TlYSeTe (space group P-6m2), (11-20) facet, 8.4 Å thick by HSE06 → calculated min. direct gap 2.204 eV
InAlSe2 (space group Cc), neutral Al vacancy, 32-atom cell, from the pure elements by MACE-MPA-0 (machine-learned potential) → formation energy 1.57 eV
L12 CrNi3 (space group Pm-3m) by LDA (VWN) → density of electronic states g(E) within roughly 0.4 eV on either side of the Fermi level 1.250 states/eV per atom, DOS spin polarization near E$_{F}$ 66.11 %, highest spin moment of any atom 1.914 Bohr magnetons
orthorhombic SnTi$_{3}$, (110) facet, 10.0 Å thick by PBEsol → surface formation energy 1.74 J m-2
Ga$_{2}$CaSr$_{2}$Ge$_{2}$ (space group Immm), neutral V$_{Ca}$, 35 atoms/cell by HSE12s → density of electronic states g(E) within roughly 0.4 eV on either side of the Fermi level 0.218 states/eV per atom
Al$_{2}$PtNiCo$_{3}$Ti$_{3}$ (space group Cm) by PET-OMat-S (machine-learned potential) → volume per atom 13.4 Å³/atom
GaInB$_{4}$As$_{6}$ (space group Cm) by PET-OMat-S (machine-learned potential) → volume per atom 17.5 Å³/atom
Ta$_{2}$MnF$_{12}$ (space group P-1), two-dimensional (2D) nanosheet, 2-layer slab by HSE06 → calculated energy band gap 5.40 eV
M-europium tantalate by r2SCAN → density of electronic states g(E) within roughly 0.4 eV on either side of the Fermi level 0.169 states/eV per atom, DOS spin polarization near E$_{F}$ 99.09 %, highest spin moment of any atom 5.849 Bohr magnetons
RbHSeO$_{4}$ (space group P1), F$_{O}$ (site 5 of 12), x_F = 8.33% by HSE06 → calculated max. energy gap near E$_{F}$ 2.965 eV, calculated occupied-unoccupied gap 1.995 eV, net spin magnetic moment per cell 1 Bohr magnetons, highest spin moment of any atom 0.222 Bohr magnetons
In$_{4}$Zr$_{5}$Hf (space group P4/mmm), (110) facet, 6.6 Å thick by PBEsol → density of electronic states g(E) within roughly 0.2 eV on either side of the Fermi level 1.194 states/eV per atom
ZnHg$_{2}$CdS$_{4}$ (space group I-42m), Cu$_{Zn}$, 1 out of 4 by HSE06 → calculated max. energy gap near E$_{F}$ 1.110 eV, calculated occupied-unoccupied gap 0.000 eV
CoCrV$_{2}$ (space group P4/mmm) by PBEsol+DMFT → calculated energy band gap 0.00 eV
Al$_{4}$SrBa (space group F-43m), K$_{Sr}$, 1 out of 4 by SG4 → density of electronic states g(E) within roughly 0.4 eV on either side of the Fermi level 0.518 states/eV per atom
Li$_{6}$AsPS$_{2}$Se$_{6}$ (space group Cm) by PET-OMAD-S (machine-learned potential) → Hill shear modulus 8.74 GPa, E$_{VRH}$ 23.85 GPa, highest Γ-point phonon frequency of the simulation cell 513.9 cm-1, formation energy referenced to the Cm phases of Li$_{3}$PSSe$_{3}$ and Li$_{3}$AsSSe$_{3}$ 0.278 meV per atom, Poisson's ratio (Voigt–Reuss–Hill average) 0.364, polycrystalline longitudinal sound velocity 3.553 km/s
Hf$_{6}$C$_{3}$N$_{2}$O (space group C2/m) by LDA → density of electronic states g(E) within roughly 0.4 eV on either side of the Fermi level 0.239 states/eV per atom